r2SCAN-D4//ωB97X-D3(BJ) run on the gas-phase dissociation HfF4(AsH3) → HfF3(AsH3) + F (remark: not checked against measurements) finished: dissociation energy at 0 K = 6.92 eV
one-shot HSE06 on r2SCAN+rVV10 orbitals and geometries run on vacuum-separated HfO2 (101) slab containing 6 cation planes and constructed from the tetragonal structure (space group P42/nmc), indexed on a 3.6 × 3.6 × 5.2 Å cell, bare, doped with 1 Al for Hf and 1 F for O per 45 Å² cell, dopants in the second cation layer (remark: not checked against measurements; the doped film is only metastable) finished: solution energy (taking up corundum and HF and giving off monoclinic HfO2 and H2O) = -0.302 eV per Al
ωB97M-V//ωB97X-D3(BJ) run on the gas-phase dissociation HfCl2 → HfCl + Cl (remark: not checked against measurements) finished: dissociation energy at 0 K = 5.26 eV
r²SCAN run on amorphous InGaZnO_x (In/Ga/Zn molar ratio 4/1/1), O atom (bonded to 2 In and 1 Ga; 2.47 Å from the defect) at an O vacancy holding one H (charge +1; as H on metal; the missing O was bonded to 3 In and 1 Ga; nearest metals In at 2.2 Å, In at 2.2 Å, In at 2.3 Å, Ga at 2.4 Å and In at 3.1 Å) (remark: such values missed their lab check; a learned potential made the glass) finished: electric quadrupole coupling constant C_Q of the O-17 nucleus = 5.64 MHz, quadrupole asymmetry parameter η = 0.42
ωB97M-V//PBE0-D3(BJ) run on gaseous Ni(triaz)2, triaz: 1,3-diisopropyltriazenido (remark: a ground state's spin is unsure) finished: singlet–triplet gap, E(triplet) − E(singlet) = 15.0 kJ/mol
r²SCAN run on monoclinic hafnium dioxide [P2_1/c], Cu-for-Hf substitution (Cu_Hf) (remark: this charge state isn't settled) finished: net atomic charge of Cu from Bader analysis, defect charge state -1 = 1.45 e
HSE06 (partly with r2SCAN force constants) + T-matrix and Boltzmann transport run on diamond cubic elemental silicon, substitutional Ir (Ir_Si), neutral, 1 unpaired electron, 1e20 defects/cm³ (remark: the same calculation in r2SCAN missed its lab check; leaves out scattering by the defect's spin or reorientation; rough, as its electronic state depends on the k-points) finished: 300 K lattice thermal conductivity with phonon MFPs boundary-limited to 20 nm = 12.2 W/(m K), 300 K lattice thermal conductivity with phonon MFPs boundary-limited to 100 nm = 21.1 W/(m K), 300 K lattice thermal conductivity with phonon MFPs boundary-limited to 1000 nm = 27.5 W/(m K)
RPBE//PBE0-D3(BJ) run on gas-phase reaction Al(CH2CHCH2)(N(CH3)2)2 → Al(N(CH3)2) + CH3N(CH3)CH2CHCH2 (remark: not checked against measurements) finished: heat of reaction, ΔH, at 298 K = 180.5 kJ/mol
r2SCAN+rVV10 run on Mg_B defect in a freestanding h-BN monolayer finished: favoured charge state q for EF in the middle of the gap = -1 e
r2SCAN+rVV10 run on free-standing (001)-cut membrane of rutile-structured TiO2 (P42/mnm) comprising 10 cationic layers, in-plane lattice relaxed, with areas as cut, bare (remark: the same calculation in HSE06 missed its lab check; the k-mesh can miss a band edge) finished: ionisation energy from the bulk band edge (mean of both faces) = 5.98 eV
PBEsol run on Ni [Fm-3m], Ta on Ni's site (remark: the same calculation in RPBE missed its lab check) finished: isotropic elastic dipole (positive for lattice expansion) = 9.1 eV
HSE06 on r2SCAN+rVV10 geometries run on vacuum-separated ZrO2 (110) slab containing 4 cation planes and constructed from the tetragonal structure (space group P42/nmc), indexed on a 3.6 × 3.6 × 5.2 Å cell, with 2 × (O replaced by 2 F) on each face per 26 Å² cell (remark: not checked against measurements; the film left that phase as it relaxed, and what it became depends on the search) finished: area-normalized excess energy ΔE/2A (average of both faces, relative to the crystal and free HF and H2O at 0 K) = -1.554 J m⁻², formation energy relative to bulk monoclinic P21/c and gas-phase HF and H2O at 0 K = -546.1 meV per cation, unsigned vacuum potential jump ΔV_vac between opposite faces = 0.00 eV
r2SCAN+rVV10 run on t-HfO2:In (P42/nmc) with 6.25% In on the cation sublattice and 1.56% charge-compensating V_O on the O sublattice, clamped to the polar phase's (001) plane at 0% biaxial strain, in its own lowest orientation, one quasi-random Hf30In2O63 cell (remark: the tetragonal cell is distorted, and is tetragonal only on average) finished: average Born effective charge of In = 3.52 e, average Born effective charge of Hf = 5.19 e, average Born effective charge of O = -2.58 e
rev-vdW-DF2 run on CH3CH2OH adsorbed on Mo(110) precovered with 5.3 Br per nm², 1.12 nm² cell (remark: the layer rearranges into a higher form than its reference, and a lower one may exist) finished: shortest interfacial O–Mo bond, adsorbate O to surface Mo = 2.22 Å, C–H bond length in the adsorbate = 1.10 Å, C–C bond length in the adsorbate = 1.51 Å, C–O bond length in the adsorbate = 1.46 Å, O–H bond length in the adsorbate = 0.98 Å
optB88-vdW//rev-vdW-DF2 run on Cu(acac)2 adsorbed on Al-terminated θ-CuAl2(001) precovered with 2.7 CH3CH(CH2)CH3 per nm², 1.83 nm² cell, acac: acetylacetonate (remark: the same calculation in rev-vdW-DF2 missed its lab check on clean surfaces; the surface itself rearranges; it may split as it lands; the search may have missed a lower arrangement of the layer) finished: surface binding energy of the adsorbate, Eb (negative if bound) = -4.44 eV
r2SCAN+rVV10 run on H/Si(110) surface, H-covered everywhere but the reaction site, reaction SiCl2(g) → SiCl2* (addition to dangling bonds; the Si atom bridges the two sites) at two bonded surface atoms (bare Ge and bare Ge), 1.25 nm² cell (remark: this method missed its lab check on barriers; no saddle was found) finished: E_act, measured from the start of the reaction coordinate = 0.00 eV